According to r²SCAN, SrZnOTe in Cmc2_1, #36 has an average net Bader charge per Sr atom of 1.54 e, an average net Bader charge per Zn atom of 0.96 e, an average net Bader charge per O atom of -1.36 e and an average net Bader charge per Te atom of -1.14 e.